First-principles data

[DFT-r2SCAN] NaInS2 in R-3m, (21-34) surface: surface energy = 0.5 J/m²
[DFT-r2SCAN] LiSi6N4 in P1, (012) surface (remark: may be polar): surface energy = 1.8 J/m²